Compound; Symmetry; System; Theory; Remark; Result
monoclinic ZrO2; P21/c; W on Zr's site, net spin 0 μB at charge +2 and 1 μB at charge +1; DD-r2SCAN; "the host also self-traps holes; such values missed their lab check"; full width at half maximum of the emission band at 0 K for hole capture at charge +1 0.55 eV
m-HfO2; -; substitutional Mo impurity at the Hf site (MoHf), N↑ − N↓ equivalent to 0 μB at q = +2 and 1 μB at q = +1; r2SCAN meta-GGA; "the host also self-traps holes; such values missed their lab check"; full width at half maximum of the emission band at 0 K for hole capture at charge +1 0.48 eV
Si; -; interstitial Ta (Ta_i), N↑ − N↓ equivalent to 1 μB at q = 0 and 0 μB at q = -1; r2SCAN meta-GGA; such values missed their lab check; full width at half maximum of the emission band at 0 K for hole capture at charge -1 0.10 eV
low quartz (SiO2); -; Si-site vacancy (VSi), net spin moment: 1 μB for charge -3, 0 μB for charge -4, metastable defect configuration for charge -3; HSE06 hybrid DFT; "an unsure charge correction; such values missed their lab check"; "PL band width W(0 K) for electron capture by the -3 state 0.69 eV; full width at half maximum of the emission band at 0 K for hole capture at charge -4 0.54 eV"
InGaZnO4; P2/m; O-site vacancy next to a substitutional Sn impurity at the Ga site (VO–SnGa), ordered cation arrangement, at the O site with 2 Ga and 2 Zn nearest neighbours, mean distance 1.99 Å, net magnetization 0 μB in charge state +3 and 1 μB in charge state +2, metastable structure in charge state +3; HISS; "one charge is never the lowest (negative U); the pair isn't bound at some charges; such values missed their lab check"; PL band width W(0 K) for electron capture by the +3 state 0.45 eV
beta-Si3N4; -; substitutional Rh impurity at the Si site (RhSi), net spin moment: 3 μB for charge -2, 2 μB for charge -3, metastable defect configuration for charge -3; HISS; "one charge is never the lowest (negative U); such values missed their lab check"; full width at half maximum of the emission band at 0 K for hole capture at charge -3 0.49 eV
4H-SiC; P63mc; C-site vacancy next to a substitutional Ti impurity at the Si site (VC–TiSi), hk pair with h on the C sublattice and k on the Si sublattice, net magnetic moment 0 μB when the charge is +2 and 1 μB when it is +1; DD-r2SCAN; such values missed their lab check; "PL band width W(0 K) for electron capture by the +2 state 0.37 eV; full width at half maximum of the emission band at 0 K for hole capture at charge +1 0.37 eV"
zinc-blende GaAs; F-43m; interstitial Ir, net spin 1 μB at charge +2 and 2 μB at charge +1; HSE06 hybrid DFT; "the spin is unsure; such values missed their lab check"; PL band width W(0 K) for electron capture by the +2 state 0.10 eV
C; Fd-3m; substitutional Cu atom (CuC), N↑ − N↓ equivalent to 2 μB at q = +1 and 3 μB at q = 0; HSE06 hybrid DFT; "the spin is unsure; such values missed their lab check"; "PL band width W(0 K) for electron capture by the +1 state 0.20 eV; full width at half maximum of the emission band at 0 K for hole capture at charge 0 0.20 eV"
GaN; -; Ga-site vacancy next to a substitutional Sc impurity at the Ga site (VGa–ScGa), N↑ − N↓ equivalent to 2 μB at q = -1 and 1 μB at q = -2; r2SCAN meta-GGA; such values missed their lab check; "PL band width W(0 K) for electron capture by the -1 state 0.31 eV; full width at half maximum of the emission band at 0 K for hole capture at charge -2 0.32 eV"
AlN; -; substitutional Hg impurity at the Al site (HgAl), N↑ − N↓ equivalent to 2 μB at q = +1 and 1 μB at q = 0; HISS; such values missed their lab check; PL band width W(0 K) for electron capture by the +1 state 0.45 eV
ZnO; -; substitutional Pd impurity at the Zn site (PdZn), N↑ − N↓ equivalent to 2 μB at q = 0 and 1 μB at q = -1; HISS; such values missed their lab check; full width at half maximum of the emission band at 0 K for hole capture at charge -1 0.44 eV
zinc-blende Si0.5Ge0.5; F-43m; Si-site vacancy next to a substitutional Ga impurity at the Si site (VSi–GaSi), chemically ordered alloy, total spin moment of 0 μ_B in the -1 charge state and 1 μ_B in the -2 charge state; HISS; "the same atoms are lower as another defect; the spin is unsure; a lower electronic state was found; the pair isn't bound at some charges; such values missed their lab check"; "PL band width W(0 K) for electron capture by the -1 state 0.11 eV; full width at half maximum of the emission band at 0 K for hole capture at charge -2 0.09 eV"
bixbyite In2O3; -; O-site vacancy next to an O-site vacancy (VO–VO), net spin moment: 1 μB for charge +3, 0 μB for charge +2, metastable defect configuration for charge +3; HISS; "one charge is never the lowest (negative U); the pair isn't bound at some charges; such values missed their lab check"; PL band width W(0 K) for electron capture by the +3 state 0.37 eV